Relaxed structures from a DFT study of atomic Br adsorbed on Si-terminated TaSi2(10-12) precovered with 15.7 Si per nm²

They can include metastable forms and reference structures, such as a clean host or a free molecule. Learned potentials proposed many of the starting structures, and made any amorphous part.

A slab (Si84Ta27), relaxed in rev-vdW-DF2 with the first 45 atoms held:
111
Lattice="14.3049 0 0 -4.6427 10.6756 0 0 0 25" pbc="T T F"
Si 10.787 1.638 6
Si 6.519 2.264 6.038
Si -0.298 5.197 6
Si 9.74 5.822 6.038
Si 2.923 8.755 6
Si -1.344 9.381 6.038
Si 13.721 0.529 6.488
Si 2.636 4.087 6.488
Si 5.857 7.646 6.488
Ta 8.317 0.564 6.88
Si 4.068 1.101 6.86
Ta 11.538 4.123 6.88
Si 7.289 4.66 6.86
Ta 0.454 7.681 6.88
Si 10.509 8.218 6.86
Ta 0.257 3.004 7.31
Ta 3.478 6.563 7.31
Ta 6.698 10.121 7.31
Ta 1.67 0.107 7.74
Ta 4.891 3.665 7.74
Ta 8.112 7.224 7.74
Si 9.069 3.049 7.759
Si -2.015 6.607 7.759
Si 1.205 10.166 7.759
Si 12.182 1.921 8.132
Si 1.098 5.48 8.132
Si 4.319 9.038 8.132
Si 6.761 2.045 8.581
Si 2.493 2.671 8.62
Si 9.981 5.604 8.581
Si 5.714 6.229 8.62
Si -1.103 9.162 8.581
Si 8.935 9.788 8.62
Si 9.695 0.936 9.069
Si -1.389 4.494 9.069
Si 1.831 8.053 9.069
Si 0.042 1.508 9.442
Si 3.263 5.067 9.442
Si 6.483 8.625 9.442
Ta 4.291 0.971 9.461
Ta 7.512 4.53 9.461
Ta 10.733 8.088 9.461
Ta 10.536 3.411 9.891
Ta -0.548 6.97 9.891
Ta 2.672 10.528 9.891
Ta 11.955 0.517 10.328
Si 5.037 3.449 10.321
Ta 0.87 4.072 10.334
Si 8.272 7.04 10.346
Ta 4.078 7.619 10.34
Si -2.84 10.573 10.297
Si 8.182 2.29 10.695
Si 11.396 5.878 10.669
Si 0.301 9.433 10.674
Si 2.756 2.473 11.176
Si 12.777 3.057 11.172
Si 5.908 5.969 11.191
Si 1.717 6.648 11.174
Si 9.157 9.517 11.206
Si 4.92 10.168 11.22
Si 5.713 1.308 11.609
Si 8.887 4.945 11.647
Si -2.189 8.427 11.646
Ta 6.742 8.478 11.998
Ta 0.286 1.395 12.092
Si 10.379 1.907 12.062
Ta 3.478 4.943 12.114
Si -0.721 5.491 12.117
Si 2.469 9.024 12.057
Ta 3.252 0.242 12.382
Ta 6.519 3.722 12.456
Ta 9.72 7.311 12.627
Ta 11.134 4.457 12.792
Si 12.13 0.218 12.921
Ta 7.937 0.914 12.928
Ta 0.054 8.075 12.861
Si 1.054 3.864 12.966
Si 4.471 7.545 12.975
Si 7.329 6.208 13.225
Si -3.644 9.741 13.153
Si 4.26 2.581 13.306
Si 8.895 3.296 13.48
Si 1.603 6.201 13.619
Si -2.169 6.796 13.619
Si 0.894 10.474 13.688
Si -1.164 3.208 13.865
Si 10.122 0.222 14.186
Si 1.823 1.481 14.321
Si 3.598 9.309 14.406
Si 7.582 8.424 14.514
Si 4.333 5.734 14.603
Si 13.801 0.626 14.687
Si 2.766 3.636 14.821
Si 6.333 2.162 14.861
Si 6.466 4.662 15.024
Si -1.405 10.271 14.977
Si 10.437 5.847 15.144
Si 10.748 3.449 15.178
Si 9.9 8.82 15.238
Si -0.941 7.97 15.386
Si 1.431 8.636 15.386
Si 8.751 1.927 15.498
Si 8.116 6.284 15.601
Si 2.376 6.41 15.862
Si 5.615 9.106 15.888
Si -0.516 4.225 16.049
Si 5.251 0.262 16.159
Si 12.564 2.125 16.2
Si 10.521 0.688 16.595
Si -1.935 6.148 16.571
Si 1.771 4.349 16.862
